Computed values

At the HISS level, an O-Hf2 dangling bond near the amorphous-HfO<sub>2</sub>/monolayer-WS<sub>2</sub> heterointerface (in the amorphous HfO<sub>2</sub>, 1.2 Å away from interface 2) (remark: one site in one model; one charge is only metastable; the same calculation in HSE06 missed its lab check) shows a transition level above valence band of monolayer WS2 (0/-1) of -0.17 eV.